Computed values

Task: estimate the r2SCAN result for Ca2CoLa4Ni3 (Cm).
Answer: average distance d_avg from Ni to the 9 nearest atoms 2.919 angstrom and average distance d_avg from Co to the 9 nearest atoms 2.905 angstrom